Computed values

Calculations on the reaction Ti(cyclo[CCHCHCHCHCH])* → Ti* + cyclo[CCHCHCHCHCH]* on Si/Ti-terminated Ti5Si3(0001) with harmonic transition-state theory on RPBE//rev-vdW-DF2 (remark: the program warned about an electronic state; no saddle, and the path may rise further) yield a log10 of the rate constant of the forward reaction in s⁻¹ at 200 °C of 6.1, a log10 of the rate constant of the forward reaction in s⁻¹ at 300 °C of 7.4, a log10 of the rate constant of the forward reaction in s⁻¹ at 400 °C of 8.4 and a 300 °C reverse rate constant per site at unit coverages, log10(k/s⁻¹) of 9.6.
Calculations on the reaction SiH4* + Cl* → SiH3* + HCl* on Si-terminated MnP-type RhSi(011) (axes b < a < c) precovered with 8.8 Cl per nm² (1.58 nm² cell) with harmonic transition-state theory on r²SCAN+rVV10//rev-vdW-DF2 (remark: the same calculation in rev-vdW-DF2 missed its lab check on clean surfaces' barriers; DFT didn't follow the whole path) yield a log10 of the forward rate constant in site⁻¹ s⁻¹ at 200 °C and unit coverages of 2.4, a log10 of the forward rate constant in site⁻¹ s⁻¹ at 300 °C and unit coverages of 3.8, a log10 of the forward rate constant in site⁻¹ s⁻¹ at 400 °C and unit coverages of 4.8 and a 300 °C reverse rate constant per site at unit coverages, log10(k/s⁻¹) of 0.7.
With harmonic transition-state theory on rev-vdW-DF2, we obtain for adsorbed AlI₂ → adsorbed AlI + adsorbed I on θ-CuAl₂(101) with Al/Cu termination (remark: this method missed its lab check on barriers) a log10 of the rate constant of the forward reaction in s⁻¹ at 200 °C of 9.9, a log10 of the rate constant of the forward reaction in s⁻¹ at 300 °C of 10.4, a log10 of the rate constant of the forward reaction in s⁻¹ at 400 °C of 10.7 and a 300 °C reverse rate constant per site at unit coverages, log10(k/s⁻¹) of 8.3.
With harmonic transition-state theory on rev-vdW-DF2, we obtain for the reaction Hf(cyclo[CCHCHCHCH])CpCl* → Hf(cyclo[CCHCHCHCH])Cl* + (Cp)* on Hf/N-terminated HfN(100) (remark: this method missed its lab check on barriers) a log10 of the rate constant of the forward reaction in s⁻¹ at 200 °C of 1.0, a log10 of the rate constant of the forward reaction in s⁻¹ at 300 °C of 3.0, a log10 of the rate constant of the forward reaction in s⁻¹ at 400 °C of 4.5 and a 300 °C reverse rate constant per site at unit coverages, log10(k/s⁻¹) of 4.4.
With harmonic transition-state theory on r²SCAN+rVV10//rev-vdW-DF2, we obtain for the reaction NiCp(NO)* → Ni(Cp)* + NO* on Ni/Si-terminated NiSi(111) precovered with 2.6 Si per nm² (surface cell area 1.16 nm²) (remark: the same calculation in rev-vdW-DF2 missed its lab check on clean surfaces' barriers; an adsorbed state may be short-lived; may be too fast, as any rise to the separated fragments isn't counted) a log10 of the rate constant of the forward reaction in s⁻¹ at 200 °C of 10.7, a log10 of the rate constant of the forward reaction in s⁻¹ at 300 °C of 11.1 and a log10 of the rate constant of the forward reaction in s⁻¹ at 400 °C of 11.3.
Calculations on CH₃C(CH₃)N* → CH₃C(CH₂)N* + H* on Al/Cu-terminated η2-CuAl(001) (axes b < c < a) with harmonic transition-state theory on rev-vdW-DF2 (remark: this method missed its lab check on barriers) yield a log10 of the rate constant of the forward reaction in s⁻¹ at 200 °C of 1.7, a log10 of the rate constant of the forward reaction in s⁻¹ at 300 °C of 3.5, a log10 of the rate constant of the forward reaction in s⁻¹ at 400 °C of 4.7 and a 300 °C reverse rate constant per site at unit coverages, log10(k/s⁻¹) of 3.6.
With harmonic transition-state theory on RPBE//rev-vdW-DF2, we obtain for the reaction Rh(EtCp)(chd)* + O* → Rh(chd)* + cyclo[C(CH2CH3)(O)CHCHCHCH]* on Rh(211) (chd: 1,3-cyclohexadiene) (remark: an adsorbate's ring lies on the surface, and has nearly left its metal; a much lower path may exist; only an estimate, as no saddle converged) a log10 of the forward rate constant in site⁻¹ s⁻¹ at 200 °C and unit coverages of -9.2, a log10 of the forward rate constant in site⁻¹ s⁻¹ at 300 °C and unit coverages of -5.2 and a log10 of the forward rate constant in site⁻¹ s⁻¹ at 400 °C and unit coverages of -2.4.
With harmonic transition-state theory on rev-vdW-DF2, we obtain for the reaction Si2H6* → SiH3SiH2* + H* on Si-terminated tetragonal MoSi2(112) precovered with 8.1 Cl per nm² (1.24 nm² cell) (remark: this method missed its lab check on clean surfaces' barriers; the surface itself rearranges; the layer has a lower arrangement that the search missed; the saddle has no imaginary mode on a rigid slab; the layer rearranges into a higher form than its reference, and a lower one may exist; may include a further rebuilding of the surface) a log10 of the rate constant of the forward reaction in s⁻¹ at 200 °C of 3.2, a log10 of the rate constant of the forward reaction in s⁻¹ at 300 °C of 4.5 and a log10 of the rate constant of the forward reaction in s⁻¹ at 400 °C of 5.5.
With harmonic transition-state theory on optB88-vdW//rev-vdW-DF2, we obtain for CH₃OH(ads) → CH₂OH(ads) + H(ads) on Ru(0001) at a C₂H₅ precoverage of 5.9 nm⁻² (surface cell area 1.02 nm²) (remark: the same calculation in rev-vdW-DF2 missed its lab check on clean surfaces' barriers; the barrier may be too high, as the path starts above the reactants' lowest state) a log10 of the rate constant of the forward reaction in s⁻¹ at 200 °C of -0.1, a log10 of the rate constant of the forward reaction in s⁻¹ at 300 °C of 1.9, a log10 of the rate constant of the forward reaction in s⁻¹ at 400 °C of 3.4, a 300 °C reverse rate constant per site at unit coverages, log10(k/s⁻¹) of 6.1 and a log10 γ (reaction probability per gas-phase collision with the surface, no blocking by the layer, 300 °C) of -10.4.
With harmonic transition-state theory on RPBE//rev-vdW-DF2, we obtain for the reaction CH3CH2OH* → CH3CHOH* + H* on Ir(111) precovered with 1.9 hfac per nm² (1.61 nm² cell, hfac: hexafluoroacetylacetonate) (remark: the barrier may be too high, as the path starts above the reactants' lowest state; the reactant is unbound in this method, so this means little) a log10 of the rate constant of the forward reaction in s⁻¹ at 200 °C of 6.6, a log10 of the rate constant of the forward reaction in s⁻¹ at 300 °C of 7.8 and a log10 of the rate constant of the forward reaction in s⁻¹ at 400 °C of 8.6.
Calculations on COOH* dissociation to CO* + OH* on Ni₂Al₃(101̄1)-Al with harmonic transition-state theory on optB88-vdW//rev-vdW-DF2 (remark: the same calculation in rev-vdW-DF2 missed its lab check on barriers) yield a log10 of the rate constant of the forward reaction in s⁻¹ at 200 °C of 6.9, a log10 of the rate constant of the forward reaction in s⁻¹ at 300 °C of 8.0, a log10 of the rate constant of the forward reaction in s⁻¹ at 400 °C of 8.7 and a 300 °C reverse rate constant per site at unit coverages, log10(k/s⁻¹) of -1.9.
Calculations on the reaction Sc(MeCp)3* → Sc(cyclo[C(CH2)CHCHCHCH])(MeCp)2* + H* on Al/Sc-terminated Al3Sc(111) precovered with 6.9 CH3 per nm² (surface cell area 2.03 nm²) with harmonic transition-state theory on optB88-vdW//rev-vdW-DF2 (remark: the same calculation in rev-vdW-DF2 missed its lab check on clean surfaces' barriers; the surface itself rearranges; the layer rearranges into a higher form than its reference, and a lower one may exist; may be too fast, as any rise to the separated fragments isn't counted) yield a log10 of the rate constant of the forward reaction in s⁻¹ at 200 °C of -0.9, a log10 of the rate constant of the forward reaction in s⁻¹ at 300 °C of 1.3, a log10 of the rate constant of the forward reaction in s⁻¹ at 400 °C of 2.9 and a log10 γ (reaction probability per gas-phase collision with the surface, no blocking by the layer, 300 °C) of -10.9.
With harmonic transition-state theory on rev-vdW-DF2, we obtain for adsorbed Ti(CH₃)Cl₃ splitting into adsorbed TiCl₃ and adsorbed CH₃ on the Al-terminated (110) facet of Al₃Ti, precovered with 3.6 CH₃CH(CH₂)CH₃ nm⁻² (surface cell area 1.4 nm²) (remark: this method missed its lab check on clean surfaces' barriers; the barrier may be too high, as the path starts above the reactants' lowest state; the layer rearranges into a higher form than its reference, and a lower one may exist; a lower path may have been missed; DFT didn't follow the whole path; may be too fast, as any rise to the separated fragments isn't counted) a log10 of the rate constant of the forward reaction in s⁻¹ at 200 °C of -0.9, a log10 of the rate constant of the forward reaction in s⁻¹ at 300 °C of 1.2, a log10 of the rate constant of the forward reaction in s⁻¹ at 400 °C of 2.6 and a log10 γ (reaction probability per gas-phase collision with the surface, no blocking by the layer, 300 °C) of -10.7.
Calculations on the reaction AlH(CH3)2* → AlH(CH3)* + CH3* on Al/Ni-terminated NiAl(110) precovered with 2.4 acac per nm² (1.64 nm² cell, acac: acetylacetonate) with harmonic transition-state theory on rev-vdW-DF2 (remark: this method missed its lab check on clean surfaces' barriers; an adsorbed state may be short-lived) yield a log10 of the rate constant of the forward reaction in s⁻¹ at 200 °C of 8.2, a log10 of the rate constant of the forward reaction in s⁻¹ at 300 °C of 8.9 and a log10 of the rate constant of the forward reaction in s⁻¹ at 400 °C of 9.4.
Calculations on the formation of SiH₂N(CH₃)₂* and H* from SiH₃N(CH₃)₂* on the Co/Si-terminated CoSi(100) slab at an initial coverage of 13.7 Si* per nm² (surface cell area 1.17 nm²) with harmonic transition-state theory on r²SCAN+rVV10//rev-vdW-DF2 (remark: the same calculation in rev-vdW-DF2 missed its lab check on clean surfaces' barriers; the slab's lower magnetic state isn't used; may be too fast, as any rise to the separated fragments isn't counted) yield a log10 of the rate constant of the forward reaction in s⁻¹ at 200 °C of 5.0, a log10 of the rate constant of the forward reaction in s⁻¹ at 300 °C of 6.3, a log10 of the rate constant of the forward reaction in s⁻¹ at 400 °C of 7.2 and a log₁₀ of the surface reaction probability per collision from the gas phase at 300 °C of -2.9.
Calculations on the reaction Co(EtCp)2* → Co(cyclo[C(CHCH3)CHCHCHCH])(EtCp)* + H* on Si-terminated CoSi2(111) precovered with 4.7 I per nm² (surface cell area 1.49 nm²) with harmonic transition-state theory on RPBE//rev-vdW-DF2 (remark: includes a transfer of charge that depends on the cell, and is probably overstated; may be too fast, as any rise to the separated fragments isn't counted) yield a log10 of the rate constant of the forward reaction in s⁻¹ at 200 °C of -0.6, a log10 of the rate constant of the forward reaction in s⁻¹ at 300 °C of 1.8 and a log10 of the rate constant of the forward reaction in s⁻¹ at 400 °C of 3.5.
With harmonic transition-state theory on optB88-vdW//rev-vdW-DF2, we obtain for CH₃CH₂OH(ads) → CH₃CH₂O(ads) + H(ads) on Mo(110) at a PF₃ precoverage of 3.6 nm⁻² (surface cell area 1.12 nm²) (remark: the same calculation in rev-vdW-DF2 missed its lab check on clean surfaces' barriers) a log10 of the rate constant of the forward reaction in s⁻¹ at 200 °C of 11.0, a log10 of the rate constant of the forward reaction in s⁻¹ at 300 °C of 11.4, a log10 of the rate constant of the forward reaction in s⁻¹ at 400 °C of 11.7 and a 300 °C reverse rate constant per site at unit coverages, log10(k/s⁻¹) of -0.9.
Calculations on adsorbed NbCl₅ reacting with adsorbed Si to give adsorbed NbCl₄ plus adsorbed SiCl on the Si-terminated (101̄2) surface of NbSi₂ precovered with 13.7 Si per nm² (surface cell area 1.53 nm²) with harmonic transition-state theory on rev-vdW-DF2 (remark: this method missed its lab check on clean surfaces' barriers; a ligand has nearly left the adsorbed molecule; the surface itself rearranges; the layer has a lower arrangement that the search missed; may be too fast, as any rise to the separated fragments isn't counted) yield a log10 of the forward rate constant in site⁻¹ s⁻¹ at 200 °C and unit coverages of 5.5, a log10 of the forward rate constant in site⁻¹ s⁻¹ at 300 °C and unit coverages of 6.8 and a log10 of the forward rate constant in site⁻¹ s⁻¹ at 400 °C and unit coverages of 7.7.
With harmonic transition-state theory on RPBE//rev-vdW-DF2, we obtain for Al(CH₃)₂* → Al(CH₃)* + CH₃* on the (110) face of RhAl, Al/Rh-terminated, with 8.9 C nm⁻² preadsorbed (surface cell area 1.01 nm²) (remark: the surface itself rearranges; the layer rearranges into a lower form than its reference; the layer has a lower arrangement that the search missed; counts from the reactant's rearranged layer; the top may be too high, as its layer is in a higher form than the reactant's; may include a further rebuilding of the surface; the layer is metastable; no saddle, and the path may rise further) a log10 of the rate constant of the forward reaction in s⁻¹ at 200 °C of 11.4, a log10 of the rate constant of the forward reaction in s⁻¹ at 300 °C of 11.8, a log10 of the rate constant of the forward reaction in s⁻¹ at 400 °C of 12.1 and a 300 °C reverse rate constant per site at unit coverages, log10(k/s⁻¹) of 4.9.
With harmonic transition-state theory on rev-vdW-DF2, we obtain for the reaction Al(N(CH3)2)(CH3O)* → Al(CH3O)* + N(CH3)2* on Al-terminated D023-ZrAl3(110) (remark: this method missed its lab check on barriers) a log10 of the rate constant of the forward reaction in s⁻¹ at 200 °C of 4.5, a log10 of the rate constant of the forward reaction in s⁻¹ at 300 °C of 6.1, a log10 of the rate constant of the forward reaction in s⁻¹ at 400 °C of 7.2 and a 300 °C reverse rate constant per site at unit coverages, log10(k/s⁻¹) of 6.4.
Calculations on the reaction CH3CH(CH3)O* → CH3CHCH3* + O* on N/Ti-terminated TiN(100) with harmonic transition-state theory on rev-vdW-DF2 (remark: this method missed its lab check on barriers) yield a log10 of the rate constant of the forward reaction in s⁻¹ at 200 °C of -4.0, a log10 of the rate constant of the forward reaction in s⁻¹ at 300 °C of -0.8, a log10 of the rate constant of the forward reaction in s⁻¹ at 400 °C of 1.5 and a 300 °C reverse rate constant per site at unit coverages, log10(k/s⁻¹) of 1.8.
With harmonic transition-state theory on optB88-vdW//rev-vdW-DF2, we obtain for the reaction Sc(N(CH3)2)3* → Sc(N(CH3)2)2* + N(CH3)2* on Sc/Si-terminated ScSi(010) (axes c < a < b) (remark: the same calculation in rev-vdW-DF2 missed its lab check on barriers) a log10 of the rate constant of the forward reaction in s⁻¹ at 200 °C of 3.1, a log10 of the rate constant of the forward reaction in s⁻¹ at 300 °C of 4.9, a log10 of the rate constant of the forward reaction in s⁻¹ at 400 °C of 6.1, a 300 °C reverse rate constant per site at unit coverages, log10(k/s⁻¹) of 11.7 and a log₁₀ of the surface reaction probability per collision from the gas phase at 300 °C of 0.0.
Calculations on the elementary step MoO₂Cl₂* → MoOCl₂* + O* on the Si termination of Mo₃Si(110) at 5.9 nm⁻² I precoverage (surface cell area 1.35 nm²) with harmonic transition-state theory on RPBE//rev-vdW-DF2 (remark: the barrier may be far too high, as the path may not begin at the reactant's lowest pose; the saddle has no imaginary mode on a rigid slab; the layer rearranges into a higher form than its reference, and a lower one may exist; may be too fast, as any rise to the separated fragments isn't counted; the reactant is unbound in this method, so this means little) yield a log10 of the rate constant of the forward reaction in s⁻¹ at 200 °C of 2.0, a log10 of the rate constant of the forward reaction in s⁻¹ at 300 °C of 3.8 and a log10 of the rate constant of the forward reaction in s⁻¹ at 400 °C of 5.1.
With harmonic transition-state theory on r²SCAN+rVV10//rev-vdW-DF2, we obtain for the reaction Pt(Cp)* → Pt* + (Cp)* on Pt(111) (remark: the same calculation in rev-vdW-DF2 missed its lab check on barriers) a log10 of the rate constant of the forward reaction in s⁻¹ at 200 °C of 8.2, a log10 of the rate constant of the forward reaction in s⁻¹ at 300 °C of 8.7, a log10 of the rate constant of the forward reaction in s⁻¹ at 400 °C of 9.0 and a 300 °C reverse rate constant per site at unit coverages, log10(k/s⁻¹) of 8.7.
Calculations on the reaction SiH3CH3* → SiH2CH3* + H* on Si-terminated C54-TiSi2(111) precovered with 3.9 (Cp) per nm² (surface cell area 1.82 nm²) with harmonic transition-state theory on optB88-vdW//rev-vdW-DF2 (remark: the same calculation in rev-vdW-DF2 missed its lab check on clean surfaces' barriers; the layer has a lower arrangement that the search missed) yield a log10 of the rate constant of the forward reaction in s⁻¹ at 200 °C of -0.3, a log10 of the rate constant of the forward reaction in s⁻¹ at 300 °C of 1.6, a log10 of the rate constant of the forward reaction in s⁻¹ at 400 °C of 2.9 and a log10 γ (reaction probability per gas-phase collision with the surface, no blocking by the layer, 300 °C) of -10.0.
Calculations on SiI₃N(CH₃)₂* → SiI₂N(CH₃)₂* + I* on Si-terminated HfSi(210) (b < c < a) with harmonic transition-state theory on r²SCAN+rVV10//rev-vdW-DF2 (remark: the same calculation in rev-vdW-DF2 missed its lab check on barriers; an adsorbate has partly split; it probably has a faster way to split; further bonds break past the saddle) yield a log10 of the rate constant of the forward reaction in s⁻¹ at 200 °C of 11.3, a log10 of the rate constant of the forward reaction in s⁻¹ at 300 °C of 11.6 and a log10 of the rate constant of the forward reaction in s⁻¹ at 400 °C of 11.7.
With harmonic transition-state theory on RPBE//rev-vdW-DF2, we obtain for C2* → 2 C* on the Si-terminated Mo₅Si₃(110) surface a log10 of the rate constant of the forward reaction in s⁻¹ at 200 °C of -6.1, a log10 of the rate constant of the forward reaction in s⁻¹ at 300 °C of -2.8, a log10 of the rate constant of the forward reaction in s⁻¹ at 400 °C of -0.5 and a 300 °C reverse rate constant per site at unit coverages, log10(k/s⁻¹) of -1.7.
With harmonic transition-state theory on RPBE//rev-vdW-DF2, we obtain for the reaction SiF* + H* → HF* + Si* on Si-terminated ZrSi2(021) (axes c < a < b) a log10 of the forward rate constant in site⁻¹ s⁻¹ at 200 °C and unit coverages of -11.3, a log10 of the forward rate constant in site⁻¹ s⁻¹ at 300 °C and unit coverages of -7.0, a log10 of the forward rate constant in site⁻¹ s⁻¹ at 400 °C and unit coverages of -4.0 and a 300 °C reverse rate constant per site at unit coverages, log10(k/s⁻¹) of 7.1.